Simulation summary

Q: What does r2SCAN give for Sr2PdGa7 in P-4m2?
A: The interband part of Im ε(ω) at a photon energy of 3 eV is 15 and the interband part of Im ε(ω) at a photon energy of 5 eV is 6.7.

Task: estimate the r2SCAN result for Zr2CuZn2 in C2/m, monoclinic.
Answer: electronic DOS at the Fermi energy 0.73 per eV per atom

Task: estimate the r²SCAN+U+rVV10 result for TlMnVBr6 in C2, monoclinic.
Answer: m_e* 2.70 mₑ

Q: What does r²SCAN+U+rVV10 give for Ca2AgMnCl8 in P2/m, monoclinic?
A: The formation energy per atom is -1.85 eV per atom.

Q: What does r2SCAN give for YMg3Zn in P21/m?
A: The ε_1 at 633 nm is -8.3 and the imaginary dielectric function ε_2(633 nm) is 19.

Q: What does r²SCAN+U give for SrCrF6 in C2/m, monoclinic?
A: The Cr local moment is 1.62 Bohr magnetons.

Q: What does r²SCAN+SOC give for Ra2AsI in R-3m?
A: The spin splitting of the valence band is 0.00 meV, the VB spin-splitting coefficient α is 0.00 eV Å, the conduction-band spin splitting Δ_c is 0.00 meV and the k-linear conduction-band spin-splitting coefficient is 0.00 eV Å.

Q: What does r2SCAN give for Hf6NbIn5 in Cmmm?
A: The ε_1 at 633 nm is 3.4 and the imaginary dielectric function ε_2(633 nm) is 21.

Task: estimate the HSE06 result for Ba2Sr2Sb3 in C2/m, monoclinic.
Answer: calculated electronic band gap 1.17 eV

Task: estimate the r2SCAN result for Ca2NiZn2 in C2/m.
Answer: mean Bader charge on calcium atoms 1.32 e, mean Bader charge on nickel atoms -1.03 e and mean Bader charge on zinc atoms -0.80 e

Task: estimate the r2SCAN result for Ca2PdAl12 in P4/nbm, tetragonal.
Answer: interband part of Im ε(ω) at a photon energy of 3 eV 20 and interband part of Im ε(ω) at a photon energy of 5 eV 3.8

Q: What does r2SCAN give for Ti3Rh in Cmcm?
A: The 11 component of the elastic stiffness tensor in Voigt notation is 238 GPa, the 12 component of the elastic stiffness tensor in Voigt notation is 82.3 GPa, the 13 component of the elastic stiffness tensor in Voigt notation is 115 GPa, the 22 component of the elastic stiffness tensor in Voigt notation is 230 GPa, the 23 component of the elastic stiffness tensor in Voigt notation is 126 GPa and the 33 component of the elastic stiffness tensor in Voigt notation is 222 GPa.